Simulation summary

crystal; symmetry; theory; result
monoclinic La4 N2 Se3; C2/c; r2SCAN+rVV10 shifted to the HSE06 gap; "refractive index (589 nm, 44° from c) 2.72; refractive index at 589 nm for light polarized along b 2.79; refractive index at 589 nm in a direction 44° from the a axis 2.81"
rhombohedral Pd1 Pt2 Sc4 Zn1; R-3m; r²SCAN; density of states at the Fermi energy 0.60 per eV per atom